Compound  Space group  Method  Result
Fe₃O₂F₄  Cmmm  r²SCAN+U shifted to the HSE06 gap  refractive index at 589 nm (along a) 2.16; refractive index at 589 nm (along b) 1.85; refractive index at 589 nm (along c) 2.07
Mg6InGa6  Immm  r2SCAN meta-GGA  volume 20 Å³ per atom
Ni₂HgF₆  P3̄1m  r²SCAN+U  largest spin moment within a sphere 1.75 μB
LaMg9Ga3  C2/m  r2SCAN meta-GGA  resistivity times mean free path along worst axis 26.5 ×10⁻¹⁶ Ω m²
Np₂O₉P₂  Cmce  r2SCAN meta-GGA  formation energy -3.0 eV per atom
La12Co6Al  Im-3  r2SCAN meta-GGA  field gradient Vzz (La) 7.18 ×10²¹ V/m²; field gradient's asymmetry (La) 0.92; quadrupole coupling size (La) 35.8 MHz; highest NQR line (La) 6.97 MHz; field gradient Vzz (Co) -3.26 ×10²¹ V/m²; field gradient's asymmetry (Co) 0.02
Fr2Ga2As2Se  C2/m  r²SCAN+rVV10  formation energy -0.7 eV per atom
RuMnSr₄O₈  Cmmm  r²SCAN+U shifted to the HSE06 gap  calculated onset above band gap 0.07 eV; onset of direct absorption at 10 per μm 2.59 eV; direct absorption at 589 nm 0.64 per μm; efficiency of an ideal solar cell 0.5 μm thick by direct absorption 22.2 %
Ga₅Ba₅Si  P6̄m2  r2SCAN meta-GGA  bulk modulus 33 GPa
Cs2PbZr3O8  R3m  r²SCAN shifted to the HSE06 gap  onset of direct absorption at 1 per μm 4.75 eV; calculated onset above band gap 0.07 eV; onset of direct absorption at 10 per μm 5.03 eV; direct absorption at 589 nm 0.00 per μm; efficiency of an ideal solar cell 0.5 μm thick by direct absorption 0.0 %
FeMo₃V₄  P4/mmm  r2SCAN meta-GGA  volume 14 Å³ per atom
UMnBa₃S₆  R3̄c  HSE06 hybrid DFT  calculated band gap 2.2 eV
Au₂Rh₂Y₅  Cmce  r2SCAN meta-GGA  plasma frequency 2.58 eV; rms Fermi velocity 2.87 ×10⁵ m/s; resistivity times mean free path 22.8 ×10⁻¹⁶ Ω m²; lowest plasma frequency 2.08 eV; highest plasma frequency 3.10 eV; resistivity times mean free path along best axis 17.3 ×10⁻¹⁶ Ω m²
KCsB₂Br₈  P3̄  r²SCAN+rVV10 shifted to the HSE06 gap  refractive index at long wavelengths 1.76; electronic permittivity 3.11; refractive index at 589 nm 1.79; birefringence at long wavelengths 0.015; birefringence at 589 nm 0.016; Abbe number 39
AgAl(SeO4)2  C2/m  r²SCAN shifted to the HSE06 gap  refractive index at long wavelengths 1.76; electronic permittivity 3.11; refractive index at 589 nm 1.79; birefringence at long wavelengths 0.053; birefringence at 589 nm 0.056; Abbe number 47
CoRhPd  I4mm  HSE06 hybrid DFT  calculated band gap 0.0 eV